compound; case; theory; remark; result
cleavage of the germanium–hydrogen bond by aqueous F⁻ in germanium modeled as a GeH(GeH3)F–H cluster; associative pathway, 3 additional explicit waters, etchant concentration 1 mol/L; ωB97M-V/SMD//B3LYP-D4; "this method missed its lab check; no saddle was found, so a constrained structure stands in for it"; electronic energy ΔE of the first TS (formation of the germanium-fluorine bond) with the isolated reactants as zero -24.9 kJ/mol
In–P bond oxidation in In(OH)2(H2O)-PH2 (InP model cluster) by aqueous HO2⁻; 3 more waters included explicitly, 1 mol dm⁻³ etchant, oxidation proceeds stepwise; ωB97M-V/SMD//B3LYP-D4; "this method missed its lab check; probably too high, as this functional overestimates saddles with a long O-O bond; includes the metal's uptake of water; the metal may hold too few waters"; electronic energy of the first transition state relative to the separated reactants (P-O forms, O-O breaks and 2 H transfers) 24.3 kJ/mol
Si–N bond cleavage by aqueous HF2⁻ in the silicon nitride cluster model SiF3-NHSi(OH)3; associative pathway, 3 additional explicit waters, etchant concentration 1 mol/L; ωB97M-V/SMD//B3LYP-D4; "this method missed its lab check; the vibrations don't confirm a saddle"; electronic energy of TS1 (Si–F bond formation and H transfer) relative to the separated reactants -47.1 kJ/mol
the aqueous cleavage of the In-N bond of InCl2(H2O)-NH2 (a cluster model of InN) by HBr; 3 further explicit waters, etchant at 1 mol/L, its parts already together, a path on which the metal first binds the new group; ωB97M-V/SMD//B3LYP-D4; "this method missed its lab check; the vibrations don't confirm a saddle; includes the metal's uptake of water; the metal may hold too few waters"; electronic energy ΔE of the first TS (formation of the indium-bromine bond) with the isolated reactants as zero -99.8 kJ/mol
aqueous reaction Si(OH)2NH(SiH2NH) (ring cluster model of silicon nitride) + H3PO4 with Si–N cleavage at Si(OH)2-NH; associative pathway, 3 additional explicit waters, etchant concentration 1 mol/L; ωB97M-V/SMD//B3LYP-D4; "this method missed its lab check; no saddle was found, so a constrained structure stands in for it"; electronic energy of TS1 (Si–O bond formation and 3 H transfers) relative to the separated reactants -57.9 kJ/mol
the aqueous cleavage of the Si-O bond of SiF3-OPO(OH)2 (a cluster model of phosphosilicate glass) by F⁻; 3 further explicit waters, etchant at 1 mol/L, associative path; ωB97M-V/SMD//B3LYP-D4; "this method missed its lab check; no saddle was found, so a constrained structure stands in for it"; electronic energy ΔE of the first TS (formation of the silicon-oxygen bond) with the isolated reactants as zero -92.8 kJ/mol
aqueous cleavage of the Si-Si bond of SiH2(OH)-SiH2CH3 (a cluster model of carbon-doped silicon) by F⁻; associative pathway, 3 additional explicit waters, etchant concentration 1 mol/L; ωB97M-V/SMD//B3LYP-D4; "this method missed its lab check; no saddle was found, so a constrained structure stands in for it"; electronic energy ΔE of the first TS (formation of the silicon-fluorine bond) with the isolated reactants as zero -15.5 kJ/mol
HF2⁻-mediated Si–Ge bond scission in the SiGe model cluster SiH2F-GeH3 in water; associative pathway, 3 additional explicit waters, etchant concentration 1 mol/L; ωB97M-V/SMD//B3LYP-D4; "this method missed its lab check; no saddle was found, so a constrained structure stands in for it"; electronic energy ΔE of the first TS (formation of the silicon-fluorine bond) with the isolated reactants as zero -20.0 kJ/mol
the aqueous cleavage of the Ge-H bond of Ge(GeH3)2F-H (a cluster model of germanium) by HF2⁻; 3 further explicit waters, etchant at 1 mol/L, associative path; ωB97M-V/SMD//B3LYP-D4; "this method missed its lab check; no saddle was found, so a constrained structure stands in for it"; electronic energy ΔE of the first TS (formation of the germanium-fluorine bond) with the isolated reactants as zero -22.2 kJ/mol
Si–O bond-breaking reaction of water with SiF3-OSi(OH)3 (a cluster mimicking SiO2) promoted by H2PO4⁻(aq); associative pathway, 3 additional explicit waters, etchant concentration 1 mol/L; ωB97M-V/SMD//B3LYP-D4; "this method missed its lab check; the vibrations don't confirm a saddle"; electronic energy ΔE of the first TS (formation of the silicon-oxygen bond) with the isolated reactants as zero -56.0 kJ/mol